Computed values

hydroxylated m-ZrO2(-111) slab carrying 4.5 bridging OH per nm², reaction Ru(EtCp)(NC4H4) → Ru(NC4H4)* + EtCp* (Ru(EtCp)(NC4H4) = (ethylcyclopentadienyl)(pyrrolyl)ruthenium), 1.33 nm² cell, gas at 10 Pa by transition-state theory on optB88-vdW//r²SCAN+rVV10 (remark: r2SCAN+rVV10 missed its lab check on sticking probabilities; the product can fall back, so it assumes a further step that takes 1 s; with estimated vibrations) -> log₁₀ of the net reaction rate per surface site (s⁻¹) at 150 °C, side reactions ignored -30.1, log₁₀ of the net reaction rate per surface site (s⁻¹) at 250 °C, side reactions ignored -24.2, log₁₀ of the net reaction rate per surface site (s⁻¹) at 350 °C, side reactions ignored -21.8, log₁₀ of the net reaction rate per surface site (s⁻¹) at 450 °C, side reactions ignored -20.7
sinoite (Si2N2O), Cu substitutional on Si, charge 0, spin 3/2, about C1 symmetry, nucleus: Cu with 1 O at 1.81 Å and 3 N at 1.87 to 1.89 Å, part of the defect and with the most spin by DD-PBE0 on HSE06 geometries -> atomic spin population (Voronoi partitioning) 0.972 electrons
diamond cubic Si (Fd-3m), substitutional Cd dopant, charge -1, spin 1/2, about Cs symmetry, nucleus: Cd with 4 Si at 2.48 to 2.61 Å, part of the defect, 2.61 Å from the atom with the most spin by DD-PBE0 on HSE06 geometries (remark: sensitive to the k-mesh) -> atomic spin population (Voronoi partitioning) 0.113 electrons
pyrrole adsorbed on amorphous Si3N4 with 4.3 NH2 and 4.3 NH per nm², coverage 0.86 per nm², intact by r²SCAN+rVV10 (remark: one small patch, and a learned potential made the glass; the surface is metastable, as it has a lower form) -> surface deformation energy 0.08 eV, adsorbate distortion energy 0.02 eV, interaction energy between the deformed adsorbate and the deformed surface -0.89 eV, E_c^nl contribution to E_ads -0.29 eV
amorphous WO3 with 4.1 OH/nm² (model of the native oxide on W), reaction O-H* + Ru(tmm)(CO)3 → O-Ru(CO)3(tmm·H)* (Ru(tmm)(CO)3 = tricarbonyl(trimethylenemethane)ruthenium) at a full inhibitor layer of butylphosphonic acid (bound by BuPO3H2 + OH* → PC4H10O3* + H2O; 1.4 per nm²), 1.46 nm² cell by r²SCAN+rVV10 (remark: one patch of a glass that a learned potential made) -> reacting H-C distance at the transition state 1.36 Å, reacting Ru-O distance at the transition state 3.26 Å, reacting O-H distance at the transition state 1.39 Å, reacting Ru-C distance at the transition state 2.34 Å
non-crystalline In–Ga–Zn oxide with [In]:[Ga]:[Zn] = 2:1:1, In atom (bonded to 5 O; to 6 O without the defect; 3.61 Å from the defect) at interstitial H (charge -1; as H on metal; nearest metals Ga at 1.8 Å, In at 2.0 Å, Zn at 2.5 Å, In at 3.1 Å and Ga at 3.2 Å) by r2SCAN meta-GGA (remark: not checked against measurements; a learned potential made the glass; usually not the lowest form at this charge; without the cell's charged background, about 0.2 eV higher per unit of positive charge; with the core hole its sign may differ) -> initial-state In 1s core-level binding energy shift relative to the In average in the defect-free film 0.14 eV, In 1s BE shift (initial state only, same atom, defective minus pristine) 0.23 eV
Ag (Fm-3m), Pb on Ag's site at the intrinsic stacking fault on (111) by r²SCAN (VASP) -> relaxation volume far from the fault 10.5 Å^3
bare Ru(0001), reaction [C2H5O]* + Hf(NMe2)4 → NMe2* + [C2H5O]Hf(NMe2)3 (Hf(NMe2)4 = tetrakis(dimethylamido)hafnium) at a full inhibitor layer of ethanol (bound by EtOH → C2H5O* + ½ H2; 5.7 per nm²), 1.57 nm² cell by rev-vdW-DF2//r²SCAN+rVV10 (remark: not checked against measurements; from a constrained structure, not a true saddle; the top may be a constrained point on the way into the layer) -> transition-state energy referenced to the reactants at infinite separation 1.43 eV
MgF2(110), reaction Mg(DME)* + 2 F* → Mg vacancy + MgF2(DME)(g) (DME = 1,2-dimethoxyethane) at a top Mg atom (originally bonded to 5 F), 1.58 nm² cell by ωB97M-V//r²SCAN+rVV10 (remark: not checked against measurements) -> desorption energy of the etching product 6.34 eV
freestanding (100)-oriented HfO2 thin film 2 cation layers thick, cut from the ferroelectric orthorhombic Pca2_1 phase, polar axis c, with 2 H2O taken up on each face per 25 Å² cell by r²SCAN+rVV10 (remark: not checked against measurements; sensitive to the arrangement of H; the k-mesh can miss a band edge) -> χ (bulk CBM, two-surface average) 1.11 eV
vapor-phase conversion of Rh(acac)(CO) into RhH(CH3O)(acac)(CO) by oxidative addition of CH3OH, acac: acetylacetonate by ωB97X-D3(BJ) (remark: a species has a lower, rearranged form) -> product O-H distance for the bond that was broken 2.63 Å, residual O···H Mayer bond order in the product after cleavage of that bond 0.03, distance between the newly bonded Rh and O atoms in the product 1.94 Å, product Mayer bond order for the newly created Rh–O bond 0.81, distance between the newly bonded Rh and H atoms in the product 1.50 Å, product Mayer bond order for the newly created Rh–H bond 0.97
monoclinic InGaZnO4 (P2/m), N–N defect pair (N_{O}–N_{O}), Ga and Zn ordered in rows, charge +3, spin 1/2, on the O site with 2 Ga and 2 Zn at a mean 1.99 Å and the O site with 1 Ga and 3 In at a mean 2.15 Å, about Cs symmetry, nucleus: O with 1 Zn at 1.94 Å and 3 In at 2.14 to 2.30 Å, 2.76 Å from the atom with the most spin, mean of 2 alike by HSE06 hybrid DFT -> ¹⁷O A_iso -0.41 MHz, electron–nuclear dipolar coupling constant T for ¹⁷O (A∥ = A_iso + 2T) -3.23 MHz, ¹⁷O NQCC 1.53 MHz, quadrupole asymmetry parameter 0.79, atomic spin population (Voronoi partitioning) 0.018 electrons, p-projected spin magnetization within the atom's PAW sphere 0.015 electrons
zinc-blende Si0.5Ge0.5, Cu substitutional on Si, an ordered alloy, charge -2, spin 1/2, about Cs symmetry, nucleus: Si with 4 Ge at 2.40 to 2.41 Å, 6.12 Å from the atom with the most spin, mean of 2 alike by HSE06 hybrid DFT (remark: the isotropic part lacks core polarization) -> isotropic part of the ²⁹Si hyperfine tensor -7.76 MHz, anisotropic ²⁹Si hyperfine constant b (A∥ = a + 2b) -1.69 MHz
tetragonal WSi2 (I4/mmm), self-supporting film (orientation (001), thickness 0.78 nm), 6 atomic layers, both faces Si-terminated and cut 1.29 Å above the next W layer, 300 K, current along [110] by PBEsol + non-self-consistent spin-orbit coupling on rescaled r²SCAN geometries (remark: not checked against measurements) -> ballistic conductance per unit width for a Fermi level shift of -0.2 eV 5.87 G₀/nm, ballistic conductance per unit width for a Fermi level shift of -0.1 eV 4.76 G₀/nm, ballistic conductance per unit width for a Fermi level shift of +0.1 eV 6.39 G₀/nm, ballistic conductance per unit width for a Fermi level shift of +0.2 eV 6.45 G₀/nm
Ce-substituted Pca2₁ HfO2, 9.38% of cation sites, stress-free, one quasi-random Hf29Ce3O64 cell by r²SCAN+rVV10 -> mean static relative permittivity at constant strain 22.9, κ along the long axis a (static, fixed strain) 20.2, constant-strain static dielectric constant, b-axis component 24.4, clamped static relative permittivity along the polar axis c 24.1
Si vacancy near the Si4O5N2/Si(001) interface, 8.9 Å into the Si from interface 2, at a site bonded to 4 Si by HSE06 hybrid DFT (remark: one site in one model; a nearby site is lower; a lower state of another sort isn't counted; the defect moves or rebonds away from this site; this method missed its lab check; includes rebonding) -> ε_vert(-1→-2) − E_V(Si) 1.25 eV, Franck-Condon relaxation energy in charge state -2 after the vertical transition from -1 0.28 eV, ε_vert(-2→-1) − E_V(Si) 0.76 eV, Franck-Condon relaxation energy in charge state -1 after the vertical transition from -2 0.21 eV, mass-weighted structural difference between the equilibrium geometries in charge states -1 and -2 7.9 amu^½ Å